DFT results

r²SCAN+SOC run on RbAl(NH2)4 in No. 85, hole-type charge carriers (remark: The holes are so heavy that they may hop rather than move in bands, which the calculation assumes) finished: Seebeck coefficient at 900 K and a carrier concentration of 1e+18 cm⁻³ = 821 μV/K, Seebeck coefficient at 900 K and a carrier concentration of 1e+19 cm⁻³ = 623 μV/K, Seebeck coefficient at 900 K and a carrier concentration of 1e+20 cm⁻³ = 424 μV/K, Seebeck coefficient at 900 K and a carrier concentration of 1e+21 cm⁻³ = 222 μV/K
r²SCAN+SOC run on Y3AlC3 in No. 51 (remark: The undoped crystal's own electrons and holes change the coefficient by 10 μV/K or more up to 10²¹ per cm³ at 300 K, up to 10²¹ at 600 K and up to 10²¹ at 900 K, and the second set's often at heavier doping and lower temperature too. Those values, of which some even have their sign reversed, hang on the overlap, and on giving electrons and holes the same relaxation time. r2SCAN can close a real gap. HSE06 gives these bands no gap) finished: σ_c/τ (undoped, 300 K) = 110 ×10¹⁸ per Ω m s, σ_c/τ (undoped, 600 K) = 110 ×10¹⁸ per Ω m s, σ_c/τ (undoped, 900 K) = 100 ×10¹⁸ per Ω m s
r²SCAN run on AgPO3 in No. 14 finished: max. phonon frequency = 1255 1/cm, zone-center wavenumber ν_LO of the highest longitudinal mode = 1253 1/cm, first moment of the normalized phonon density of states = 444 1/cm, Debye temp. (from avg. phonon frequency) = 852 K, largest phonon band gap = 113 1/cm, energy of zero-point lattice vibrations = 82.6 meV/atom
r²SCAN+U run on rhabdophane-type CePO4, absolute temperature 600 K finished: median phonon mean free path for heat conduction = 13 nm, thermal-conductivity-weighted median phonon group velocity = 2.9 km s⁻¹, median τ_ph (heat carriers) = 3.8 ps